Simulation summary

rev-vdW-DF2 gives the I_Si defect 4.4 Å beneath the Co/Si-terminated (100) surface of CoSi a height of I above the clean surface's top atoms of -4.33 Å, a displacement of I from the lattice site of 0.06 Å, a distance from I to the nearest Co of 2.41 Å, a distance from I to the nearest Si of 2.86 Å, a Bader charge of I of 0.01 e and a largest displacement of a host atom of 0.21 Å.
rev-vdW-DF2 predicts that I in place of one Al atom 5.8 Å below the Al-terminated RuAl(100) surface has a height of I above the clean surface's top atoms of -5.75 Å, a displacement of I from the lattice site of 0.05 Å, a distance from I to the nearest Ru of 2.59 Å, a distance from I to the nearest Al of 3.03 Å, a Bader charge of I of 0.14 e and a largest displacement of a host atom of 0.15 Å.
rev-vdW-DF2 predicts that substitutional I on the Ti site 4.5 Å below the Si-terminated C49-TiSi2(021) surface (axes a < c < b, I relaxes off the site) (remark: the real surface would probably be partly covered by its own adatoms; a host atom moved far off its site; metastable, as a structure with a displaced host atom lies over 1 eV lower) has a height of I above the clean surface's top atoms of -3.43 Å, a displacement of I from the lattice site of 1.08 Å, a distance from I to the nearest Si of 2.58 Å, a distance from I to the nearest Ti of 3.00 Å, a Bader charge of I of -0.42 e and a largest displacement of a host atom of 1.39 Å.
rev-vdW-DF2 gives one iodine atom incorporated in gamma-phase TiAl at the aluminum lattice site 2.7 Å below the (110) surface terminated by aluminum (indices of the four-atom cell) a height of I above the clean surface's top atoms of -2.66 Å, a displacement of I from the lattice site of 0.07 Å, a distance from I to the nearest Al of 2.86 Å, a distance from I to the nearest Ti of 2.89 Å, a Bader charge of I of -1.21 e and a largest displacement of a host atom of 0.20 Å.
rev-vdW-DF2 predicts that one iodine atom incorporated on the silicon sublattice of ScSi at 5.4 Å below the scandium-terminated (010) face (axes c < a < b) has a height of I above the clean surface's top atoms of -5.01 Å, a displacement of I from the lattice site of 0.38 Å, a distance from I to the nearest Sc of 2.72 Å, a distance from I to the nearest Si of 2.90 Å, a Bader charge of I of -0.98 e and a largest displacement of a host atom of 0.34 Å.
rev-vdW-DF2 gives a single iodine atom substituted into the tungsten lattice 4.4 Å beneath the (110) face a height of I above the clean surface's top atoms of -4.47 Å, a displacement of I from the lattice site of 0.05 Å, a distance from I to the nearest W of 2.74 Å, a Bader charge of I of -0.42 e and a largest displacement of a host atom of 0.10 Å.
rev-vdW-DF2 gives I in place of one Ti atom in the top plane of the Ti(0001) surface (I relaxes off the site) (remark: magnetic, but relaxed without spin; metastable, as a structure with a displaced host atom lies lower) a height of I above the clean surface's top atoms of 1.32 Å, a displacement of I from the lattice site of 1.32 Å, a distance from I to the nearest Ti of 3.21 Å, a Bader charge of I of -0.74 e and a largest displacement of a host atom of 0.12 Å.
rev-vdW-DF2 predicts that the Si-terminated IrSi(011) surface with one Si atom at 2.7 Å depth replaced by I (axes b < a < c) (remark: a whole plane shifted sideways, so it may depend on the slab's size) has a height of I above the clean surface's top atoms of -2.46 Å, a displacement of I from the lattice site of 0.26 Å, a distance from I to the nearest Ir of 2.60 Å, a distance from I to the nearest Si of 3.02 Å, a Bader charge of I of 0.47 e and a largest displacement of a host atom of 0.53 Å.
rev-vdW-DF2 gives the I_Sc defect 0.2 Å beneath the Al/Sc-terminated (111) surface of Al3Sc (I relaxes off the site) a height of I above the clean surface's top atoms of 1.74 Å, a displacement of I from the lattice site of 2.32 Å, a distance from I to the nearest Al of 2.80 Å, a Bader charge of I of -0.71 e and a largest displacement of a host atom of 0.23 Å.
rev-vdW-DF2 gives iodine replacing one host atom in the outermost plane of the palladium (100) surface (I relaxes off the site) a height of I above the clean surface's top atoms of 0.91 Å, a displacement of I from the lattice site of 0.91 Å, a distance from I to the nearest Pd of 2.83 Å, a Bader charge of I of 0.01 e and a largest displacement of a host atom of 0.07 Å.
rev-vdW-DF2 predicts that one substitutional iodine atom on the molybdenum sublattice 4.6 Å beneath the Mo/Si-terminated (110) facet of tetragonal-phase MoSi2 has a height of I above the clean surface's top atoms of -3.87 Å, a displacement of I from the lattice site of 0.78 Å, a distance from I to the nearest Si of 2.61 Å, a distance from I to the nearest Mo of 2.77 Å, a Bader charge of I of -0.37 e and a largest displacement of a host atom of 0.78 Å.
rev-vdW-DF2 predicts that Co(0001) (FM state) with I on one Co site 1.9 Å deep has a height of I above the clean surface's top atoms of -1.90 Å, a displacement of I from the lattice site of 0.04 Å, a distance from I to the nearest Co of 2.55 Å, a Bader charge of I of -0.07 e, a change in the slab's magnetic moment of -2.6 μB and a largest displacement of a host atom of 0.24 Å.